Computed values

N in place of O at the 180° domain wall on (11-20) in R3c LiNbO3, the Y wall, charge -1, defect at (0.625, 0.875, 0.25) of the non-polar parent's rhombohedral cell, one defect per 82 Å² of wall by HSE06 on r2SCAN+rVV10 geometries (remark: not checked against measurements) => barrier for the same area of wall without the defect 0.219 eV
Nb_Ti substitutional defect at the 180° DW on (100) in tetragonal BaTiO₃, with a and b clamped to SrTiO3, charge +1, defect at (0.5, 0.5, 0.5) of the non-polar parent's cell, one defect per 65 Å² of wall, wall moving held flat by HSE06 on r2SCAN+rVV10 geometries (remark: not checked against measurements; may not be converged with the cell's length) => barrier for the same area of wall without the defect 0.413 eV